Calculated properties

| crystal | symmetry | case | method | remark | result |
|---|---|---|---|---|---|
| (10-10) Ag1 Sc1 Sn1 surface | P63mc, hexagonal | t_film = 11.8 Å | r2SCAN | - | surface energy 1.35 J/m2 |
| (001) Mo5 Nb6 Rh1 surface | Immm, orthorhombic | t_film = 6.8 Å | PBEsol | - | DOS within ~0.2 eV of E_F 1.219 states/eV per atom |
| Pb1 Se2 Sn1 | P21/m, monoclinic | - | rev-vdW-DF2 | - | volume per atom 27.7 Å³/atom |
| Cu2 In1 Pt3 | Cmmm, orthorhombic | - | PBEsol | - | volume per atom 14.5 Å³/atom |
| As1 Nb2 P2 Ta1 | Imm2, orthorhombic | neutral As_i, 48-atom host supercell, chemical potentials taken from the elemental phases | PBEsol | - | ΔE_f 4.14 eV |
| Ge1 Si2 Sn3 | Cm, monoclinic | As_Sn (site 2 of 6), substituted fraction x = 1/18 | GAM | doubtful: it includes the strain energy of another functional's geometry | energy of substitution 0.44 eV |
| β-TaNO | - | Y_Ta, substituted fraction x = 1/8 | HSE06 | - | a 5.113 angstrom; b-axis lattice constant 5.146 angstrom; c lattice constant 5.111 angstrom; average nearest-neighbor distance at the 7-coordinate dopant site 2.321 angstrom; relative variation of the volume per atom 4.562 % |
| Hg1 Pb3 Te4 | Pm-3m, cubic | - | PBEsol | - | volume per atom 31.9 Å³/atom |
| BaP3 | C2/m | - | TPSS | - | calculated band gap E_g 0.64 eV |
| Nb1 O8 V1 Y2 | I-4m2, tetragonal | - | TASK | - | effective mass of electrons 1.74 m_0 |
| Nb1 Ni2 Sn1 | Fm-3m, cubic | - | r2SCAN | - | DOS within ~0.2 eV of E_F 0.510 states/eV per atom; mean Fermi velocity ⟨v_F⟩ 4.175 10⁵ m/s |
| (11-20) Hg1 S2 Sn1 surface | P-3m1, trigonal | t_film = 7.3 Å | GLLB-SC | - | calculated E_g (direct) 2.253 eV |